compound & symmetry & method & result \\
\hline
CuIn2S4 & Imma & HSE06 & theoretical bandgap 1.44 eV \\
Pb2OsF8 & #2 & r2SCAN+rVV10 & hole mass mh at 11 degrees from [01−1] 19 m_e \\